Simulation summary

La6VN (space group I4mm) was studied in r2SCAN, where its net moment equals 0.0 μB/atom. ordered BeTe0.5Se0.5 (space group P-4m2) was studied in r2SCAN+rVV10, where its theoretical band gap equals 1.9 eV.